DFT results

With LDA, we obtain for Ge5SiN8 (space group F-43m) (+1% [001] uniaxial strain) an electron effective mass m* of 0.37 m_0.

Calculations on K2HgF2Cl2 (space group I4/mmm) with PBEsol yield an electron effective mass m* of 0.68 m_0.

Calculations on Pb2ZrTiO6 (space group I4mm) with PBEsol (remark: doubtful) yield an electron effective mass m* of 0.82 m_0.

Calculations on HgZnPI (space group Pmm2) (biaxially strained by -1% in the (001) plane) with PBEsol yield an electron effective mass m* of 0.15 m_0.

With PBEsol, we obtain for BaAg2GeS4 (space group I-42m) an electron effective mass m* of 0.20 m_0.

Calculations on Li2TiWF12 (space group R-3m) with PBE+D3(BJ) (remark: doubtful) yield an electron effective mass m* of 7.78 m_0.

With rSCAN, we obtain for wurtzite MgTe (biaxially strained by -1.5% in the (0001) plane) an electron effective mass m* of 0.19 m_0.

Calculations on Al3PAs2 (space group P3m1) (biaxially strained by +1% in the (11-20) plane) with PBE (remark: doubtful) yield an electron effective mass m* of 0.33 m_0.